When the (110) surface of La2NiSn4 (Amm2) (4.8 Å film) is calculated with r2SCAN meta-GGA, the ⟨dNN⟩ is 2.776 Å, the vertical distance between the film's topmost and bottommost nuclei is 3.663 Å and the separation of the closest pair of atoms is 2.494 Å.
When Ag2Al5 (No. 139) is calculated with r2SCAN meta-GGA, the unit-cell edge length a is 2.857 Å and the unit cell dimension c is 27.85 Å.
We ran MS2 on AuBaGe2Mg (No. 22) and found that its electronic DOS in a window of about ±0.4 eV centered on the Fermi energy is 0.272 states/eV per atom.
When the Sb_{Se} defect (site 2 of 4) in silicon diselenide (No. 14) (1 in every 16 substituted) is calculated with r2SCAN+D3(BJ), the unit-cell edge length a is 6.457 Å, the b is 16.92 Å, the unit cell dimension c is 6.183 Å, the ⟨dNN⟩ (dopant site, 2-fold coordination) is 2.567 Å and the ΔV/V (per-atom volumes) is 2.032 %.
We ran EAM (force field) on Ag7Au2 (No. 162) and found that its second-order elastic constant C44 is 27.43 GPa, its Poisson's ratio from the Hill-averaged bulk and shear moduli is 0.367, its aggregate compressional wave velocity VP is 3.494 km s⁻¹, its transverse wave speed cT in a polycrystalline solid is 1.602 km s⁻¹ and its θD from the mean sound velocity is 209.5 K.
We ran GGA-PBEsol on CoPt9Sn2 (P4/mmm) (remark: not the ground state) and found that its electronic DOS in a window of about ±0.4 eV centered on the Fermi energy is 0.826 states/eV per atom, its spin polarization P close to the Fermi level is -33.73 % and its maximum atom-resolved spin moment is 2.248 μB.
When the In_{Ti} (q = 0) defect in In2NTi2 (No. 166) (cell size N_atoms = 35) is calculated with BEEF-vdW, the electronic DOS in a window of about ±0.4 eV centered on the Fermi energy is 0.476 states/eV per atom.
We ran r2SCAN meta-GGA on the Se_{i} (q = 0) defect in Cr2GaSe4 (No. 227) (28 atoms per supercell, pure elements as reference) (remark: doubtful: it includes the strain energy of another functional's geometry) and found that its energy of formation is 2.84 eV.